free pair of neutral scandium and gallium atoms, head-on impact, CM-frame energies, lowest electronic state obtained; scalar-relativistic LDA (remark: not checked against measurements); r_min at 1000 eV 0.522 Å; r_min at 3000 eV 0.3578 Å
an isolated pair of neutral Kr and Pd atoms, lowest electronic state found, head-on collision, by centre-of-mass energy; scalar-relativistic PBE0 (remark: not checked against measurements); r_min at 1000 eV 0.658 Å; r_min at 3000 eV 0.4681 Å
an isolated pair of neutral Tc and I atoms, lowest electronic state found, head-on collision, by centre-of-mass energy; scalar-relativistic ωB97M-V (remark: not checked against measurements); r_min at 1 eV 1.999 Å; r_min at 3 eV 1.916 Å; r_min at 10 eV 1.747 Å; r_min at 30 eV 1.526 Å; r_min at 100 eV 1.240 Å; r_min at 300 eV 0.973 Å
free pair of neutral zinc and technetium atoms, head-on impact, CM-frame energies, lowest electronic state obtained; scalar-relativistic MP2 (remark: not checked against measurements); r_min at 1000 eV 0.610 Å; r_min at 3000 eV 0.4357 Å
an isolated pair of neutral In and Ba atoms, lowest electronic state found, head-on collision, by centre-of-mass energy; scalar-relativistic r²SCAN (remark: not checked against measurements); r_min at 1000 eV 0.738 Å; r_min at 3000 eV 0.532 Å
free pair of neutral neon and barium atoms, head-on impact, CM-frame energies, lowest electronic state obtained; scalar-relativistic CCSD(T) (remark: not checked against measurements); r_min at 1000 eV 0.511 Å
free pair of neutral fluorine and vanadium atoms, head-on impact, CM-frame energies, lowest electronic state obtained; scalar-relativistic PBE0 (remark: not checked against measurements); r_min at 1000 eV 0.383 Å; r_min at 3000 eV 0.2366 Å
free pair of neutral sulfur and iridium atoms, head-on impact, CM-frame energies, lowest electronic state obtained; scalar-relativistic MP2 (remark: not checked against measurements; lacks spin-orbit coupling, which matters here); r_min at 1 eV 1.581 Å; r_min at 3 eV 1.536 Å; r_min at 10 eV 1.430 Å; r_min at 30 eV 1.268 Å; r_min at 100 eV 1.043 Å
free pair of neutral selenium and tin atoms, head-on impact, CM-frame energies, lowest electronic state obtained; scalar-relativistic LDA (remark: not checked against measurements); r_min at 1000 eV 0.662 Å; r_min at 3000 eV 0.4694 Å
free pair of neutral aluminum and thallium atoms, head-on impact, CM-frame energies, lowest electronic state obtained; scalar-relativistic Hartree-Fock (remark: not checked against measurements); r_min at 300 eV 0.823 Å; r_min at 1000 eV 0.575 Å; r_min at 3000 eV 0.400 Å
free pair of neutral zirconium and bismuth atoms, head-on impact, CM-frame energies, lowest electronic state obtained; scalar-relativistic MP2 (remark: not checked against measurements; lacks spin-orbit coupling, which matters here; less sure, as one determinant describes the pair poorly); r_min at 1 eV 2.151 Å; r_min at 3 eV 2.023 Å; r_min at 10 eV 1.832 Å
an isolated pair of neutral Si and Ni atoms, lowest electronic state found, head-on collision, by centre-of-mass energy; scalar-relativistic CCSD(T) (remark: not checked against measurements); r_min at 1 eV 1.530 Å; r_min at 3 eV 1.459 Å; r_min at 10 eV 1.307 Å; r_min at 30 eV 1.106 Å; r_min at 300 eV 0.675 Å; r_min at 1000 eV 0.4572 Å